DFT results

With PBEsol, we obtain for the jump of one host Si atom into a neighboring Si vacancy in TiSi (space group Pnma) (2.39 Å jump with fractional vector -0.09, 0.5, 0.29) (remark: not checked against measurements) a saddle-point energy relative to the initial state of 0.68 eV. With PBEsol, we obtain for the jump of one solute Ti atom into a neighboring Rh vacancy in Rh (space group Fm-3m) (2.69 Å jump with fractional vector 0, 0.5, 0.5) (remark: not checked against measurements) a saddle-point energy relative to the initial state of 1.15 eV. Calculations on the hop of a single Si impurity into an adjacent Au vacancy in cubic gold (space group Fm3̄m, cubic) (hop length 2.92 Å, hop vector (0, 0.5, 0.5) in units of the lattice vectors a, b, c) with RPBE (remark: not checked against measurements; another atom leaves its site on the way) yield a saddle-point energy relative to the initial state of 0.11 eV. With r²SCAN, we obtain for the hop of a single Mo impurity into an adjacent Ru vacancy in hexagonal ruthenium (space group P6₃/mmc, hexagonal) (hop length 2.64 Å, hop vector (0.33, 0.67, 0.5) in units of the lattice vectors a, b, c) (remark: not checked against measurements) a saddle-point energy relative to the initial state of 1.63 eV. Calculations on the exchange of a host Al atom with a neighboring Al vacancy in cubic scandium trialuminide (space group Pm3̄m, cubic) (hop length 2.89 Å, hop vector (0.5, 0.5, 0) in units of the lattice vectors a, b, c) with RPBE (remark: not checked against measurements) yield a saddle-point energy relative to the initial state of 0.90 eV. Calculations on the exchange of a host Al atom with a neighboring Al vacancy in orthorhombic AlHf (space group Cmcm, orthorhombic) (hop length 3.25 Å, hop vector (1, 0, 0) in units of the lattice vectors a, b, c) with RPBE (remark: not checked against measurements) yield a saddle-point energy relative to the initial state of 1.50 eV. Calculations on the exchange of a host Si atom with a neighboring Si vacancy in cubic ruthenium monosilicide (space group Pm3̄m, cubic) (hop length 2.91 Å, hop vector (1, 0, 0) in units of the lattice vectors a, b, c) with PBEsol (remark: not checked against measurements) yield a saddle-point energy relative to the initial state of 1.97 eV. Calculations on the exchange of a host Mo atom with a neighboring Mo vacancy in tetragonal pentamolybdenum trisilicide (space group I4/mcm, tetragonal) (migration from Wyckoff position 16k to 4b, both Mo sites, jump length 3.02 Å, fractional vector (0.28, 0.08, 0.25)) with PBEsol (remark: not checked against measurements) yield a saddle-point energy relative to the initial state of 3.75 eV and a reverse barrier height Eb(reverse) of 3.02 eV. With PBEsol, we obtain for the jump of one solute V atom into a neighboring Ag vacancy in Ag (space group Fm-3m) (2.9 Å jump with fractional vector 0, 0.5, 0.5) (remark: not checked against measurements; sensitive to the k-points; not relaxed in its magnetic state) a saddle-point energy relative to the initial state of 0.74 eV. Calculations on the exchange of a host Si atom with a neighboring Si vacancy in cubic rhodium silicide (space group P2₁3, cubic) (hop length 2.9 Å, hop vector (0.18, 0.32, 0.5) in units of the lattice vectors a, b, c) with PBEsol (remark: not checked against measurements) yield a saddle-point energy relative to the initial state of 0.81 eV. Calculations on the exchange of a host Al atom with a neighboring Al vacancy in cubic AlIr (space group Pm3̄m, cubic) (hop length 2.99 Å, hop vector (1, 0, 0) in units of the lattice vectors a, b, c) with PBEsol (remark: not checked against measurements) yield a saddle-point energy relative to the initial state of 2.40 eV. With RPBE, we obtain for the jump of one host Al atom into a neighboring Al vacancy in Al2Sc (space group Fd-3m) (2.67 Å jump with fractional vector 0, 0.25, 0.25) (remark: not checked against measurements) a saddle-point energy relative to the initial state of 0.48 eV. With RPBE, we obtain for the hop of a single Pd impurity into an adjacent Ta vacancy in cubic tantalum (space group Im3̄m, cubic) (hop length 2.86 Å, hop vector (0.5, 0.5, 0.5) in units of the lattice vectors a, b, c) (remark: not checked against measurements) a saddle-point energy relative to the initial state of 0.98 eV. Calculations on the exchange of a host Al atom with a neighboring Al vacancy in hexagonal YAl₃ (space group P6₃/mmc, hexagonal) (hop length 3.56 Å, hop vector (0.57, 0.57, 0) in units of the lattice vectors a, b, c) with RPBE (remark: not checked against measurements) yield a saddle-point energy relative to the initial state of 1.82 eV. With PBEsol, we obtain for the jump of one solute Zr atom into a neighboring Mo vacancy in Mo (space group Im-3m) (2.73 Å jump with fractional vector 0.5, 0.5, 0.5) (remark: not checked against measurements) a saddle-point energy relative to the initial state of 0.79 eV. With PBEsol, we obtain for the jump of one solute Ta atom into a neighboring Nb vacancy in Nb (space group Im-3m) (2.86 Å jump with fractional vector 0.5, 0.5, 0.5) (remark: not checked against measurements) a saddle-point energy relative to the initial state of 0.76 eV. Calculations on the exchange of a host Al atom with a neighboring Al vacancy in rhombohedral MoAl₅ (space group R3̄c, rhombohedral) (start site Al 12c, end site Al 18e, hop length 2.76 Å, fractional (Δx, Δy, Δz) = (0.32, 0.33, -0.09)) with r²SCAN (remark: not checked against measurements) yield a saddle-point energy relative to the initial state of 0.96 eV and a reverse barrier height Eb(reverse) of 0.75 eV. With PBEsol, we obtain for the exchange of a host Pd atom with a neighboring Pd vacancy in orthorhombic palladium monosilicide (space group Pnma, orthorhombic) (hop length 2.88 Å, hop vector (-0.5, 0, 0.12) in units of the lattice vectors a, b, c) (remark: not checked against measurements) a saddle-point energy relative to the initial state of 2.37 eV. Calculations on the exchange of a host Al atom with a neighboring Al vacancy in monoclinic AlCu (space group C2/m, monoclinic) (monoclinic cell, β = 125°, initial site 2d (Al), final site 4i (Al, nearest-neighbor distance 2.50 Å, to Cu), separation 2.88 Å, jump vector (-0.12, 0, -0.5) in units of the lattice vectors) with RPBE (remark: not checked against measurements) yield a saddle-point energy relative to the initial state of 0.09 eV and a reverse barrier height Eb(reverse) of 0.62 eV. Calculations on the hop of a single Re impurity into an adjacent W vacancy in cubic tungsten (space group Im3̄m, cubic) (hop length 2.74 Å, hop vector (0.5, 0.5, 0.5) in units of the lattice vectors a, b, c) with RPBE (remark: not checked against measurements) yield a saddle-point energy relative to the initial state of 1.75 eV. With PBEsol, we obtain for the exchange of a host Ir atom with a neighboring Ir vacancy in cubic iridium (space group Fm3̄m, cubic) (hop length 2.72 Å, hop vector (0, 0.5, 0.5) in units of the lattice vectors a, b, c) (remark: not checked against measurements) a saddle-point energy relative to the initial state of 2.79 eV. Calculations on the exchange of a host Nb atom with a neighboring Nb vacancy in cubic triniobium aluminide (space group Pm3̄n, cubic) (hop length 3.18 Å, hop vector (-0.25, 0.5, -0.25) in units of the lattice vectors a, b, c) with PBEsol (remark: not checked against measurements; the lattice has imaginary phonons in one or more functionals) yield a saddle-point energy relative to the initial state of 1.34 eV. With PBEsol, we obtain for the exchange of a host Si atom with a neighboring Si vacancy in orthorhombic titanium disilicide (space group Cmcm, orthorhombic) (3.13 Å hop, Δr = (0.5, -0.19, 0) in fractional coordinates, Si 4c site (NN Si, 2.38 Å) → Si 4c site (NN Si, 2.51 Å)) (remark: not checked against measurements) a saddle-point energy relative to the initial state of 1.55 eV and a reverse barrier height Eb(reverse) of 1.71 eV. With r²SCAN, we obtain for the exchange of a host Si atom with a neighboring Si vacancy in rhombohedral calcium disilicide (space group R3̄m, rhombohedral) (2.38 Å hop between symmetry-equivalent Si sites (Wyckoff 6c, shortest bond Si–Si 2.38 Å), jump vector (-0.33, 0.33, 0.03) in fractional coordinates) (remark: not checked against measurements) a saddle-point energy relative to the initial state of 0.38 eV. Calculations on the exchange of a host Zr atom with a neighboring Zr vacancy in orthorhombic AlZr (space group Cmcm, orthorhombic) (hop length 4.27 Å, hop vector (0, 0, 1) in units of the lattice vectors a, b, c) with PBEsol (remark: not checked against measurements; may depend on the cell's size) yield a saddle-point energy relative to the initial state of 3.98 eV. Calculations on the exchange of a host Si atom with a neighboring Si vacancy in hexagonal niobium disilicide (space group P6₂22, hexagonal) (hop length 2.56 Å, hop vector (0.32, 0.16, 0.33) in units of the lattice vectors a, b, c) with PBEsol (remark: not checked against measurements) yield a saddle-point energy relative to the initial state of 0.84 eV. Calculations on the hop of a single Cu impurity into an adjacent Al vacancy in cubic aluminum (space group Fm3̄m, cubic) (hop length 2.83 Å, hop vector (0, 0.5, 0.5) in units of the lattice vectors a, b, c) with PBEsol (remark: not checked against measurements) yield a saddle-point energy relative to the initial state of 0.55 eV. With PBEsol, we obtain for the exchange of a host Si atom with a neighboring Si vacancy in orthorhombic platinum silicide (space group Pnma, orthorhombic) (hop length 3.41 Å, hop vector (-0.5, 0, 0.33) in units of the lattice vectors a, b, c) (remark: not checked against measurements; the crystal distorts easily, so it may depend on the cell) a saddle-point energy relative to the initial state of 1.67 eV. With r²SCAN, we obtain for the jump of one host Ni atom into a neighboring Ni vacancy in Al3Ni (space group Pnma) (4.07 Å jump with fractional vector 0.26, 0.5, 0.11) (remark: not checked against measurements; the jump passes through an intermediate minimum) a saddle-point energy relative to the initial state of 2.87 eV. With r²SCAN, we obtain for the exchange of a host Ru atom with a neighboring Ru vacancy in orthorhombic Ru₂Si (space group Pnma, orthorhombic) (Ru(4c) → equivalent Ru(4c), d = 2.69 Å, jump vector (-0.5, 0, -0.08) in units of a, b, c, nearest neighbor Si at 2.45 Å) (remark: not checked against measurements) a saddle-point energy relative to the initial state of 1.99 eV. With PBEsol, we obtain for the hop of a host V atom into an adjacent V vacancy in hexagonal vanadium disilicide (space group P6₂22, hexagonal) (hop length 3.09 Å, hop vector (0.5, 0, -0.33) in units of the lattice vectors a, b, c) (remark: not checked against measurements; not relaxed in its magnetic state) a saddle-point energy relative to the initial state of 4.88 eV. Calculations on the exchange of a host Ni atom with a neighboring Ni vacancy in orthorhombic dinickel silicide (space group Pnma, orthorhombic) (diffusion step of 2.54 Å between Ni sites, from 4c (closest atom Si, 2.32 Å away) to 4c (closest atom Si, 2.29 Å away), displacement -0.29, -0.5, 0.15 in lattice coordinates) with RPBE (remark: not checked against measurements) yield a saddle-point energy relative to the initial state of 0.81 eV and a reverse barrier height Eb(reverse) of 0.80 eV.